{"formula": "free-standing HfO2 slab (parent phase: monoclinic P21/c, orientation: (100), cation layers: 6)", "case": "adsorbate density 1 HCl/27 Å² on each face", "xc": "one-shot HSE06 on r2SCAN+rVV10 orbitals and geometries", "remark": "not checked against measurements", "surface energy (mean of both faces, relative to the crystal and free HCl at 0 K) [J/m²]": 0.72, "energy relative to the bulk monoclinic (P21/c) phase and free HCl at 0 K [meV per cation]": 203.5, "energy change from the bare film (per HCl taken up, negative if favorable) [eV]": -1.879}
{"formula": "a free-standing (010) film of 3 cation layers cut from polar orthorhombic (Pca21) ZrO2", "case": "polar axis c, bare", "xc": "one-shot HSE06 on r2SCAN+rVV10 orbitals and geometries", "remark": "not checked against measurements; it may have no barrier to the lower form; only metastable", "surface energy (mean of both faces) [J/m²]": 2.01, "energy relative to the bulk monoclinic (P21/c) phase [meV per cation]": 1183.8}
{"formula": "slab model of the orthorhombic Pca21 Hf0.5Zr0.5O2 (011) surface (free-standing, 4 cation layers)", "case": "polarization along the c axis, alternating Hf/Zr layers, per 37 Å² surface cell: 3 adsorbed H2O per side, 1 H⁺ moved from the positive to the negative side", "xc": "LDA on r2SCAN+rVV10 geometries", "remark": "not checked against measurements", "surface energy (mean of both faces, relative to the crystal and free H2O at 0 K) [J/m²]": -0.49, "energy relative to the bulk monoclinic (P21/c) phase and free H2O at 0 K [meV per cation]": -243.9, "energy of the crystal that it was cut from relative to the bulk monoclinic (P21/c) phase [meV per cation]": 43.3, "energy change from the bare film (per cell, taking up H2O, negative if favorable) [eV]": -11.281}